Computed values

compound & system & theory & distance from the Na atom to its nearest neighbour, C (charge -1) [Å] & displacement of the Na atom from the lattice site (charge -1) [Å] & distance from the Na atom to its nearest neighbour, C (charge -3) [Å] & displacement of the Na atom from the lattice site (charge -3) [Å] \\
\hline
4H-SiC & point defect Na_Si, Wyckoff 2a site, 4-fold coordinated by C, mean neighbour distance 1.88 Å & r2SCAN meta-GGA & 2.18 & 0.09 & 2.19 & 0.04 \\